Calculated properties

rev-vdW-DF2 run on bare Ru(0001), band of the symmetric Mo-O stretch of O bonded to Mo and Ru (one mode per cell) at the reacting site before the step MoO2Cl* → MoO2* + Cl* (earlier: MoO2Cl2 dissociates at its bond to Cl), 1.0 nm² cell finished: mean length of the stretching bonds = 1.789 Å
r2SCAN molecular dynamics run on (101)-oriented α-cristobalite SiO2 with surface chlorine at an areal density of 4.9 × 10¹⁴ cm⁻², recoil ejection of SiCl from the surface, 39.05 eV of recoil energy imparted along the outward normal to the entire SiCl moiety, attached via 3 Si–O bonds with its Si lying 1.88 Å beneath the topmost atom, 1.63 nm² simulation cell, 0 K, single run finished: force pulling the SiCl back (at 4.97 fs) = 9.79 eV/Å, force pulling the SiCl back (at 10.02 fs) = 11.86 eV/Å, force pulling the SiCl back (at 15.19 fs) = 7.35 eV/Å, force pulling the SiCl back (at 21.38 fs) = 3.68 eV/Å, force pulling the SiCl back (at 27.75 fs) = 2.89 eV/Å, force pulling the SiCl back (at 33.41 fs) = 2.85 eV/Å
HSE06 run on c-boron nitride, chromium on the boron site, charge +1, spin 1, about Td symmetry, nucleus: Cr with 4 N at 1.77 Å, part of the defect and with the most spin (remark: transition-metal guests' couplings missed their lab check; the orbital term is left out, and may be large) finished: principal ⁵³Cr hyperfine value (smallest in size) = 14.0 MHz, principal ⁵³Cr hyperfine value (middle in size) = 14.0 MHz, principal ⁵³Cr hyperfine value (largest in size) = 14.0 MHz, core-polarization part of the isotropic ⁵³Cr hyperfine coupling = 53.8 MHz
G0W0@ωB97X-D3(BJ)//ωB97X-D3(BJ) run on gaseous Sn(OEt)4, name: tetraethoxotin (remark: not checked against measurements) finished: binding energy of occupied level 2 (counted from the highest, with levels of like energy grouped) = 10.4 eV, binding energy of occupied level 3 (counted from the highest, with levels of like energy grouped) = 10.9 eV, binding energy of occupied level 4 (counted from the highest, with levels of like energy grouped) = 11.2 eV, binding energy of occupied level 5 (counted from the highest, with levels of like energy grouped) = 11.8 eV, binding energy of occupied level 6 (counted from the highest, with levels of like energy grouped) = 13.2 eV, binding energy of occupied level 7 (counted from the highest, with levels of like energy grouped) = 13.5 eV
transition-state theory on HSE06-D3(BJ)//r2SCAN+rVV10 run on hydroxylated hexagonal La2O3(0001), with 10.0 OH per nm², reaction O-H* + O-La(C5H5)2* → (O)2La(C5H5)* + CpH (later ligand exchange; following O-H* + LaCp3 → O-La(C5H5)2* + CpH; the grafted La is bonded to one O and two OH of the surface), 1.20 nm² cell (remark: r2SCAN+rVV10 missed its lab check on barriers; the products lie above the transition state) finished: log10 of the rate constant of crossing the barrier in s⁻¹ (100 °C) = -1.7, log10 of the rate constant of crossing the barrier in s⁻¹ (200 °C) = 1.3, log10 of the rate constant of crossing the barrier in s⁻¹ (300 °C) = 3.3, log10 of the rate constant of crossing the barrier in s⁻¹ (400 °C) = 4.7
optB88-vdW//rev-vdW-DF2 run on step Al(C2H5)3* → Al(C2H5)2* + C2H5* on the (001) surface of η2-CuAl (b < c < a) with Al/Cu termination (remark: the same calculation in rev-vdW-DF2 missed its lab check; the saddle has no imaginary mode on a rigid slab) finished: activation barrier from the adsorbed reactant = 0.02 eV, energy of the transition state relative to the gas-phase reactant = -1.53 eV
r²SCAN run on hexagonal hafnium diboride (HfB2) in P6/mmm, lanthanum on the hafnium site finished: Bader charge of La = 1.16 e, magnetic moment of La = 0 μB, relaxation volume = 12.9 Å³, shortest La-B distance = 2.60 Å, shortest La-Hf distance = 3.15 Å
r2SCAN+rVV10 run on amorphous Si3N4 with surface concentrations [F] = 4.3 nm⁻² and [NH] = 4.3 nm⁻², etch step (*N)2(*NH)SiF + H2O(g) → (*N)(*NH)SiF(OH) + *NH (H2O breaking the Si-N back bond (to *N)), Si site, starting coordination 1 F (1.59 Å) + 3 N (1.69, 1.80, 1.84 Å), rupture of the 1.84 Å bond, lateral cell area 1.16 nm² (remark: its edge-sharing tetrahedra may be unusually reactive; one patch of a glass that a learned potential made; one site of one small amorphous model; the surface is metastable, as it has a lower form) finished: change in the cell's outward dipole (with the products adsorbed, from the surface before the step) = 0.00 e Å
r²SCAN run on monolayer of MoS2, recoil ejection of Mo from the surface, kick along the outward normal to the Mo atom, which has 6 Mo-S bonds to the surface and lies 1.56 Å below the highest atom, 1.40 nm² cell at 0 K (remark: not checked against measurements) finished: frozen-atom removal energy (to take neutral Mo far away with every atom frozen) = 13.70 eV
HSE06 on r2SCAN geometries run on a-InGaZnO (In:Ga:Zn = 4:1:1), O atom (bonded to 1 In, 1 Ga and 1 Zn at 1.83 to 2.13 Å), quenched structure 6, no defects (remark: such values missed their lab check; a learned potential made the glass) finished: quadrupole coupling C_Q of ¹⁷O = -4.16 MHz
HSE06 on r2SCAN geometries run on c-SrTiO3:Ce (Pm-3m) with Ce_Ti on 12.5% of Ti sites, 2.1×10²¹ cm⁻³, periodic dopants in the neutral charge state, lattice vectors of the r2SCAN-relaxed undoped host, spin-orbit effects omitted (remark: not checked against measurements) finished: calculated band gap of the undoped host = 3.307 eV
PBEsol on rescaled r2SCAN geometries run on PdSi in Pnma, free-standing 1.12 nm thick (100) film, 16 atomic layers, both faces Si-terminated and cut 0.97 Å above the next Pd layer, 300 K, current along [010] (remark: not checked against measurements) finished: ballistic conductance per width (Fermi level shifted by -0.2 eV) = 6.89 G₀/nm, ballistic conductance per width (Fermi level shifted by -0.1 eV) = 6.51 G₀/nm, ballistic conductance per width (Fermi level shifted by +0.1 eV) = 5.80 G₀/nm, ballistic conductance per width (Fermi level shifted by +0.2 eV) = 5.35 G₀/nm